DFT results

| Compound | Space group | Functional | Density of states at the Fermi level [per eV per atom] |
|---|---|---|---|
| Ca3MgAl | Pm-3m | DFT-r2SCAN | 0.64 |
| SrMg2Pd2Sn2 | R-3m | DFT-r2SCAN | 0.41 |
| Sr7CaCo4Fe4O24 | R3m | r²SCAN+U | 0.13 |
| NbPtAl | P63/mmc | DFT-r2SCAN | 0.61 |
| MgFeGe4 | I4/mcm | DFT-r2SCAN | 0.19 |
| FeRuSb4 | P2/m | DFT-r2SCAN | 0.24 |
| MgAg2Au2Ga | Pmc21 | DFT-r2SCAN | 0.27 |
| La3Al4Ge6 | P-3m1 | DFT-r2SCAN | 0.36 |